{"compound": "α-cristobalite SiO2", "space_group": "P41212", "system": "Au substituting for Si, 25% Au", "method": "DFT-r2SCAN", "average distance from the dopant site to its 4 nearest neighbors [Å]": 1.948, "volume change per atom [%]": -4.747}
{"compound": "YRuSn₂ intermetallic", "space_group": "Cmcm", "method": "PBEsol+DMFT", "maximum long-time d-shell magnetic moment in the paramagnetic phase [μB]": 0.037, "maximum equal-time d-shell moment [μB]": 1.435, "quasi-particle mass in units of the bare band mass": 1.080}
{"compound": "Hf2Sb", "space_group": "I4/mmm", "system": "(001) surface, 4.7 Å film", "method": "DFT-HSE06", "average DOS within approximately ±0.2 eV of the Fermi level [states/eV per atom]": 0.789}
{"compound": "cubic double perovskite Sr₂AlNbO₆", "system": "cobalt replacing niobium, on 1 of 4 sublattice sites", "method": "PBEsol+SOC", "net μ_spin per cell [μB]": 1.993, "largest on-site spin moment [μB]": 1.205, "maximum absolute local orbital moment [μB]": 0.244}
{"compound": "UCu₂As₂ (uranium copper arsenide)", "space_group": "P3̄m1", "method": "OFR2", "average DOS within approximately ±0.4 eV of the Fermi level [states/eV per atom]": 0.607, "spin polarisation near the Fermi level [%]": 84.80, "largest on-site spin moment [μB]": 2.011}
{"compound": "CoNi₅ intermetallic", "space_group": "P2/m", "system": "(001) facet, d_slab = 12.0 Å", "method": "DFT-PBEsol", "magnetization M [μB/atom]": 0.83}
{"compound": "ZrPd7As2", "space_group": "I4/mmm", "system": "(100) surface, 6.1 Å film", "method": "r2SCAN+D3(BJ)-ATM", "average DOS within approximately ±0.2 eV of the Fermi level [states/eV per atom]": 0.584}
{"compound": "Hf₅ZrVN₇ (hafnium zirconium vanadium nitride)", "space_group": "R3m", "system": "carbon replacing nitrogen (site 5 of 7), x_C = 4.76%", "method": "DFT-r2SCAN", "average DOS within approximately ±0.4 eV of the Fermi level [states/eV per atom]": 0.350, "spin polarisation near the Fermi level [%]": 22.36, "largest on-site spin moment [μB]": 1.818}
{"compound": "Rb2TiBr2Cl4", "space_group": "I4/mmm", "method": "TASK", "remark": "doubtful", "direction-averaged hole mass mh (harmonic mean) [m_0]": 1.735}
{"compound": "ScFe8Al3", "space_group": "P3m1", "system": "neutral Fe vacancy (site 1 of 4), 36-atom cell, from the pure elements", "method": "DFT-PBEsol", "remark": "doubtful", "formation energy E_f [eV]": 1.92}
{"compound": "Sc₂Ni₄GaGe₃ (scandium nickel gallium germanide)", "space_group": "P4̄m2", "system": "tin replacing gallium, on 1 of 4 sublattice sites", "method": "GAM", "average DOS within approximately ±0.4 eV of the Fermi level [states/eV per atom]": 0.632}
{"compound": "TaNbN", "space_group": "P-3m1", "system": "neutral N vacancy (next to 6 Ta), 24-atom cell, from the pure elements", "method": "DFT-HSE06", "remark": "doubtful: it includes the strain energy of another functional's geometry", "formation energy E_f [eV]": 2.67}